DFT results

| Compound | Space group | Functional | Theoretical band gap [eV] |
|---|---|---|---|
| rhombohedral CuLaO3 | - | PBEsol+D3(BJ) | 0.00 |
| cubic lead zirconate | Pm-3m, #221 | hybrid DFT (HSE06) | 3.50 |